## VGeO4 in I-4, -1% uniaxial strain along [001]
HSE06 results
net magnetic moment: 0.17 μB per atom